- gaseous AuO⁻, singlet, anion of: gold monoxide: ωB97X-D3(BJ) Au Hirshfeld charge -0.33 e, O Hirshfeld charge -0.67 e
- gaseous AuCl(CO)⁺, doublet, cation of: carbonylchlorogold: ωB97X-D3(BJ) Au Hirshfeld charge 0.47 e, Cl Hirshfeld charge 0.27 e, carbonyl ligand Hirshfeld charge q(CO) 0.26 e, Hirshfeld atomic spin population of gold 0.14, Hirshfeld atomic spin population of chlorine 0.85, Hirshfeld spin population of the CO ligand 0.01
- gaseous AuBr3⁺, doublet, rearranged, cation of: gold tribromide: ωB97X-D3(BJ) Au Hirshfeld charge 0.33 e, least positive Hirshfeld charge at a single Br center 0.17 e, highest Hirshfeld charge on any Br atom 0.28 e, Hirshfeld atomic spin population of gold 0.16, lowest Hirshfeld spin population among the bromine atoms 0.00, maximum Hirshfeld atomic spin population for Br 0.82
- gaseous AuH⁺, doublet, cation of: gold monohydride: ωB97X-D3(BJ) Au Hirshfeld charge 0.89 e, H Hirshfeld charge 0.12 e, Hirshfeld atomic spin population of gold 0.83, Hirshfeld atomic spin population of hydrogen 0.17